DFT results

Task: estimate the HSE06 result for cadmium at the hafnium position in monoclinic HfO2 (#14) (charge -1, spin 1/2, about C1 symmetry, nucleus: Cd with 7 O at 2.15 to 2.46 Å, part of the defect, 2.46 Å from the atom with the most spin) (remark: this charge is never the stable one; the isotropic part lacks core polarization).
Answer: Fermi contact coupling constant of ¹¹¹Cd 141 MHz and axial part (A∥ − a_iso)/2 of the cadmium-111 hyperfine interaction -12.2 MHz

Q: What does r2SCAN on HSE06 geometries give for cadmium at the indium position in bixbyite In2O3 (#206) (charge +1, spin 1, on the In site with 6 O at a mean 2.19 Å, about C2 symmetry, nucleus: Cd with 6 O at 2.15 to 2.36 Å, part of the defect, 2.34 Å from the atom with the most spin) (remark: a lower, rearranged state exists; the isotropic part lacks core polarization)?
A: The Fermi contact coupling constant of ¹¹¹Cd is 318 MHz and the axial part (A∥ − a_iso)/2 of the cadmium-111 hyperfine interaction is 9.08 MHz.

Task: estimate the PBEsol on HSE06 geometries result for fluorine at the nitrogen position paired with cadmium at the gallium position in wurtzite GaN (#186) (charge 0, spin 1/2, about C1 symmetry, nucleus: Cd with 3 N at 2.15 to 2.18 Å and 1 F at 2.36 Å, part of the defect, 3.13 Å from the atom with the most spin) (remark: this charge is never the stable one; the isotropic part lacks core polarization).
Answer: Fermi contact coupling constant of ¹¹¹Cd -594 MHz and axial part (A∥ − a_iso)/2 of the cadmium-111 hyperfine interaction -31.3 MHz